DFT results

Rh5PtSe8 (space group No. 216); r²SCAN; g(EF): 0.64 per eV per atom